When the (100) face of dittmarite-type KH₂NiPO₅ (8.3 Å film) is calculated with DFT (r2SCAN), the largest spin moment on one atom is 1.706 μB.
When a sheet of W2Mo3S2Se8 [Cm] (2 layers) is calculated with HSE12s (remark: doubtful), the electron affinity is 3.94 eV.
When a Ga atom occupying an Al lattice site (Ga_Al) (next to 9 Al and 3 Cr) in monoclinic CrAl₅ [No. 15] (1 in 30) is calculated with DFT (r2SCAN), the substitution energy is 0.33 eV.
When a neutral Pt vacancy (V_Pt) (next to 4 Au and 8 Pt) in orthorhombic Pt₃Au [No. 47] (32-atom cell) is calculated with DFT-PBEsol, the density of states within about 0.4 eV of the Fermi level is 1.253 states/eV per atom.
When a neutral interstitial C atom (Cᵢ) in orthorhombic LuPtAl [No. 62] (24-atom cell, from the pure elements) is calculated with MACE-MPA-0 (machine-learned potential), the defect formation energy is 1.60 eV.
We ran r2SCAN+SOC on the (112̄0) face of trigonal SrMgZn₂Ge₂ [No. 164] (8.6 Å film) and found that its ionization energy is 3.33 eV.
When the (100) face of tetragonal V₂CoNi₂Si₄ [No. 107] (5.7 Å film) is calculated with DFT (r2SCAN), the density of states within about 0.2 eV of the Fermi level is 0.524 states/eV per atom.
When Ge4SeTe2S [Cm] is calculated with DFT-PBEsol, the mean distance from Te to its 6 nearest neighbours is 2.923 Å and the mean distance from S to its 6 nearest neighbours is 2.876 Å.